Calculated properties

When In2SeS (P-6m2) is calculated with r2SCAN+rVV10 (remark: doubtful: it includes the strain energy of another functional's geometry), the E_form is -0.7 eV/atom.

We ran hybrid DFT (HSE06) on the (101) surface of Zr5AlPb2 (I4/mcm) (4.9 Å film) (remark: doubtful: it includes the strain energy of another functional's geometry) and found that its surface formation energy is 1.6 J/m2.